Mn2SnO4 in Cmmm | DFT (PBEsol) | formation energy: -1.37 eV/atom
MoNi3 in Pmmm | BLYP (remark: doubtful: it includes the strain energy of another functional's geometry) | formation energy: 0.03 eV/atom
Ca<sub>2</sub>CdO<sub>3</sub> in No. 71 | DFT-LDA | formation energy: -2.30 eV/atom
MnCu<sub>2</sub>Al Heusler alloy in No. 225 | HSE06 hybrid DFT | formation energy: -0.21 eV/atom
ZnSe (zinc selenide) in No. 87 | r2SCAN meta-GGA | formation energy: -0.71 eV/atom; vs lab value: ZnSe (F-43m): formation enthalpy -0.865 eV/atom
LaPdNiZn in No. 160 | DFT (PBEsol) | formation energy: -0.51 eV/atom
Zr<sub>3</sub>Ti<sub>6</sub>C<sub>2</sub>N in No. 12 | HSE06 hybrid DFT | formation energy: -0.70 eV/atom
B19 MoRh | DFT-LDA | formation energy: -0.23 eV/atom
LuAg<sub>2</sub>In in No. 225 | SCAN | formation energy: -0.38 eV/atom
WZr<sub>3</sub>Se<sub>4</sub>Te<sub>4</sub> in No. 156 | r2SCAN+rVV10 | formation energy: -0.84 eV/atom
Ta3Li2 in I4/mmm | optB86b-vdW | formation energy: 0.36 eV/atom
Al5P3Sb2 in R3m | AM05 (remark: doubtful: it includes the strain energy of another functional's geometry) | formation energy: -0.28 eV/atom
Mo<sub>2</sub>NiSi<sub>2</sub> in No. 127 | DFT-LDA | formation energy: -0.37 eV/atom
AlB<sub>4</sub>N<sub>3</sub>P<sub>2</sub> in No. 8 | SOGGA | formation energy: -0.55 eV/atom
LaZnGa in No. 46 | HSE06 hybrid DFT (remark: doubtful: it includes the strain energy of another functional's geometry) | formation energy: -0.61 eV/atom
K<sub>2</sub>Pb<sub>2</sub>Se<sub>3</sub> in No. 12 | PET-OMat-S (machine-learned potential) | formation energy: -0.80 eV/atom